Calculated properties

A neutral Cu interstitial in In4GaAlN6 (space group R3) (24-atom cell) was studied in r2SCAN+D3(BJ), where its calculated largest E_g near the Fermi energy equals 0.604 eV and its calculated energy gap between occupied and unoccupied states equals 0.000 eV.
Within r2SCAN meta-GGA, YRh2Zn2(100) surface (space group P4/mbm) (film thickness 10.8 Å) is found to have a work function of 4.4 eV.
Within DFT (PBEsol), the (100) surface of Tm2Ni2Al (space group Immm) (4.1 Å film) is found to have a surface energy σ of 1.3 J m-2.
Co2Ag3Cu(11-20) surface (space group P3m1) (film thickness 8.1 Å) was studied in HSE12s (remark: doubtful: the cells may be in different spin or electronic states, so their differences needn't come from the stated change), where its work function equals 4.1 eV.
Ca4PbTe5(100) surface (space group I4/mmm) (film thickness 9.0 Å) was studied in HSE12, where its conduction band minimum below the vacuum level equals 3.0 eV.
In2SbSe(110) surface (space group P4/mmm) (film thickness 5.9 Å) was studied in r2SCAN meta-GGA, where its surface energy σ equals 0.2 J m-2.
ordered Sr0.5Ca0.5O2(010) surface (space group C2/m) (film thickness 4.7 Å) was studied in HISS, where its calculated direct gap E_g,dir equals 4.487 eV.
Within r2SCAN+D3(BJ), TiPt4S4Se6 (space group P3m1) is found to have an a of 3.626 Å and a c of 26.91 Å.
Within DFT-LDA, Co5Ge3(10-11) surface (space group P63/mcm) (film thickness 5.6 Å) is found to have a calculated VBM–CBM gap of 0.0 eV.
La on the Lu site in LuPo (space group Fm-3m) (1 out of 16) was studied in r2SCAN+D3(BJ), where its DOS within ~0.4 eV of E_F equals 0.652 states/eV per atom.
Within HSE06 hybrid DFT, YScIr(001) surface (space group Pnma) (film thickness 12.8 Å) is found to have a calculated VBM–CBM gap of 0.0 eV.
Within SCAN+rVV10, a sheet of HfTi2Te6 (space group P-31m) (1 layer) (remark: doubtful: it includes the strain energy of another functional's geometry) is found to have a ΔE_f of -0.7 eV atom⁻¹.
Within r2SCAN meta-GGA, Pt8Cu (space group I4/mmm) is found to have a DOS within ~0.4 eV of E_F of 1.217 states/eV per atom, a VRH shear modulus G of 80.18 GPa, a Young's modulus (Voigt–Reuss–Hill average) of 218.2 GPa, a C11 of 378.7 GPa, a C12 of 182.2 GPa and a C13 of 223.2 GPa.
Na on the Ca site in CaCuPtGe2 (space group I-4m2) (1 out of 5) was studied in HSE06 hybrid DFT (remark: doubtful: it includes the strain energy of another functional's geometry), where its substitution energy E_sub equals 1.7 eV.
Within r2SCAN meta-GGA, Ta2VMo3 (space group R-3m) is found to have a ΔE_f of -0.1 eV atom⁻¹.
Within DFT (PBEsol), Ag2Al(010) surface (space group Cm) (film thickness 8.7 Å) is found to have a surface energy σ of 1.2 J m-2.